Computed values

| compound | symmetry | functional | remark | energy of formation [eV/atom] |
|---|---|---|---|---|
| NbNi2Al3 | P4/mmm | LDA | - | -0.58 |
| Cu₂BeGeSe₄ | I4̄2m, #121 | PET-OMAD-S (machine-learned potential) | - | -0.36 |
| SbGa₃P₂As₂ | R3m, #160 | r²SCAN-L | doubtful: it includes the strain energy of another functional's geometry | -0.18 |
| TiLiPO | Pmma, #51 | r2SCAN | - | -1.87 |
| ZnMnSrAs | P4/nmm, #129 | MACE-MPA-0 (machine-learned potential) | - | -0.45 |
| Bi₂Ge₂Se₇ | C2/m, #12 | PBEsol | - | -0.07 |
| CoAg2PdIn2 | P3m1 | MS-PBEl | doubtful: it includes the strain energy of another functional's geometry | -0.13 |
| Zr2Ge | P4/nmm | SCAN | doubtful: it includes the strain energy of another functional's geometry | -0.74 |
| Mg3Zn3Se2Te4 | P3m1 | PBEsol | - | -0.72 |
| Bi₂Na₃Cs₃ | P3m1, #156 | PBEsol | - | -0.37 |
| WVB₄ | Pmma, #51 | r²SCAN+rVV10 | - | -0.42 |
| PdGe3P4 | I-42m | r2SCAN | - | -0.12 |
| RhYH₆ | R3̄m, #166 | WC | - | -0.45 |
| Ti₄MgCaO₁₀ | Amm2, #38 | r2SCAN | - | -3.23 |
| LuScSb | I4/mmm | PBEsol | - | -0.80 |
| Li₃Ge | Fm3̄m, #225 | HSE06 | doubtful: it includes the strain energy of another functional's geometry | -0.32 |
| SnPt₅Sb | P4/mmm, #123 | r2SCAN | - | -0.34 |
| BiPd₆Ti | P4/mmm, #123 | PBEsol | - | -0.46 |
| W3MoO12 | I4mm | r2SCAN | - | -2.25 |
| AuNi₅ | P4/mmm, #123 | LDA | - | 0.09 |
| IrPt₃Ge₄ | C2/m, #12 | HSE06 | - | -0.46 |
| Y₄CGa₂ | I4/mmm, #139 | r2SCAN | - | -0.59 |
| In₄Au | I4₁/a, #88 | r2SCAN | - | -0.15 |
| In₃Ag₄Sb | Cmmm, #65 | HSE06 | doubtful: it includes the strain energy of another functional's geometry | 0.12 |